Calculations on monoclinic Ge2SnF8 (C2/m, no. 12) with HSE06+BSE yield a ground-state direct-exciton binding energy of 1.294 eV, a lowest bright exciton energy of 3.686 eV and a 589 nm refractive index with excitonic contributions included of 1.869.

Calculations on a two-dimensional (2D) nanosheet of rhombohedral VSe2H (R3m, no. 160) (1 layer) with HSE06+BSE yield a ground-state direct-exciton binding energy of 0.554 eV and a lowest bright exciton energy of 2.015 eV.

Calculations on the (010) surface of CdZnO2 (Pna21) (3.4 Å film) with HSE06+BSE yield a ground-state direct-exciton binding energy of 1.739 eV and a lowest bright exciton energy of 1.766 eV.

With G0W0+BSE, we obtain for a two-dimensional (2D) nanosheet of FeOCl-type zirconium nitride chloride (1 layer) a ground-state direct-exciton binding energy of 0.790 eV and a lowest bright exciton energy of 2.647 eV.